Calculated properties

Nb2Ge in Pnma, Ru at infinite dilution | r2SCAN | enthalpy of solution of Ru substituting for Nb: 0.83 eV | solution energy of Ru on the Nb site at saturation: 1.34 eV | misfit volume of substitutional ruthenium on the niobium sublattice: -4.8 Å3